{"formula": "BaSrO4", "sg": "C2/m", "case": "1 + 1 superlattice", "xc": "HSE06", "mean bond length at the Sr site for 8-fold coordination [angstrom]": 2.627, "mean bond length at the Ba site for 8-fold coordination [angstrom]": 2.742}